Calculated properties

crystal, case, functional, remark, net growth per cycle of silicon at a deposition temperature of 100 °C [atoms/nm²], net growth per cycle of titanium at a deposition temperature of 100 °C [atoms/nm²], net growth per cycle of silicon at a deposition temperature of 200 °C [atoms/nm²], net growth per cycle of titanium at a deposition temperature of 200 °C [atoms/nm²], net growth per cycle of silicon at a deposition temperature of 300 °C [atoms/nm²], net growth per cycle of titanium at a deposition temperature of 300 °C [atoms/nm²]
"thermal ALD of TiSi2 on Si/Ti-terminated C54-TiSi2(131) (axes a < b < c) from Ti(N(CH3)2)4, then SiH2Cl2", "doses: 10 Pa for 2 s then 100 Pa for 10 s, with 5 s purges", a mean-field microkinetic model on RPBE//rev-vdW-DF2 (worse than guessing on published processes), "this model missed its lab check; the model has no sink for the precursor's carbon, so any that stays limits growth; saturation is unsure, as dense layers rebuild the surface; no growth of TiSi2; that may be false, as this functional puts deposition too far uphill", 0.00, 0.00, 0.00, 0.00, 0.00, 0.00